{"compound": "Hf6CoNi3Si6", "space_group": "Cm", "system": "-0.75% biaxial strain in the (001) plane", "method": "PET-OMat-S (machine-learned potential)", "energy relative to the unstrained structure [meV per atom]": 1.507, "average in-plane stress (tensile positive) [GPa]": -2.176}
{"compound": "villiaumite (NaF)", "system": "applied [001]–[110] shear of +3%", "method": "PBE+D3", "energy relative to the unstrained structure [meV per atom]": 0.844, "shearing stress (τ) [GPa]": 0.733}
{"compound": "orthorhombic GaIn2Sb3", "space_group": "No. 44", "system": "uniaxially strained by +1.6% along [010]", "method": "r2SCAN", "energy relative to the unstrained structure [meV per atom]": 1.512, "σ (uniaxial, tension positive) [GPa]": 1.072}
{"compound": "rhombohedral Ni2CoFe2", "space_group": "No. 166", "system": "-0.75% (0001) biaxial strain", "method": "MACE-MPA-0 (machine-learned potential)", "energy relative to the unstrained structure [meV per atom]": 1.504, "average in-plane stress (tensile positive) [GPa]": -2.874}
{"compound": "monoclinic Co4Fe", "space_group": "No. 12", "system": "uniaxially strained by +1% along [100]", "method": "PET-OMat-S (machine-learned potential)", "energy relative to the unstrained structure [meV per atom]": 0.988, "σ (uniaxial, tension positive) [GPa]": 2.764}
{"compound": "ordered MoS0.5Se1.5", "system": "two-dimensional structure, uniaxially strained by +1.6% along a shortest lattice vector", "method": "LDA", "energy relative to the unstrained structure [meV per atom]": 2.796, "σ2D (uniaxial, tensile positive) [N/m]": 1.827}
{"compound": "orthorhombic MoTiN", "space_group": "No. 74", "system": "uniaxially strained by +1% along [010]", "method": "PET-OMAD-S (machine-learned potential)", "energy relative to the unstrained structure [meV per atom]": 1.165, "σ (uniaxial, tension positive) [GPa]": 3.146}
{"compound": "trigonal MgGeN2", "space_group": "No. 156", "system": "uniaxially strained by -0.8% along [0001]", "method": "PET-OMat-S (machine-learned potential)", "energy relative to the unstrained structure [meV per atom]": 0.679, "σ (uniaxial, tension positive) [GPa]": -2.130}